{"formula": "indium gallium zinc oxide (InGaZnO4)", "sg": "P2/m", "case": "Au-for-Ga substitution, Ga and Zn ordered in rows, charge +1, spin 1/2, about Cs symmetry, nucleus: In with 6 O at 2.13 to 2.23 Å, 4.85 Å from the atom with the most spin, mean of 2 alike", "xc": "DD-PBE0 on HSE06 geometries", "integrated spin magnetization in the atom's Voronoi volume [electrons]": 0.000}